At the DFT (r2SCAN) level, a Zn atom (bonded to 4 O at 1.90 to 2.00 Å) in In-Ga-Zn oxide (amorphous, 3:1:2 metal atomic ratio) (non-defective cell, melt-quench realization 7) (remark: such values missed their lab check; a learned potential made the glass) shows a ⁶⁷Zn quadrupolar coupling constant C_Q of 16.3 MHz and an EFG asymmetry parameter η of 0.12.

According to DFT (r2SCAN), the Cu atom at the [1$\bar{1}$00]-axis symmetric tilt grain boundary on the (11$\bar{2}$2) plane of hcp Ru (on a Ru site at a distance of 2.3 Å from the grain boundary plane, 1 solute atom per 0.95 nm² of boundary) (remark: this method missed its lab check) has an impurity segregation energy with respect to the substitutional position in bulk Ru (negative = attractive) of -0.12 eV.